DFT results

compound & space group & theory & enthalpy of formation [eV/atom] \\
\hline
Ge$_3$SiC & Cm & SevenNet-l3i5 (machine-learned potential) & 0.32 \\
IrCo$_2$AgAl$_4$ & R$\bar{3}$m & GGA-PBEsol & -0.50 \\
ordered Cd$_{0.8}$Hg$_{0.2}$O & I4/m & GGA-PBEsol & -0.91 \\
Zr$_2$GeC MAX phase & P6$_3$/mmc & GGA-PBEsol & -0.91 \\